* 4H-silicon carbide, point defect Nb_C, 4H, C(k) site, q = +2, 1 unpaired e⁻, off-center Nb: HSE06 (partly with r2SCAN force constants) + T-matrix (remark: not checked against measurements; the defect's scattering is probably a little low; a charged defect's resonance can depend on the cell's size; leaves out scattering by the defect's spin or reorientation; from a small supercell, whose images affect the defect strongly) lowest resonant phonon-scattering frequency, sharp or broad, from the scattering phase shifts 4.5 THz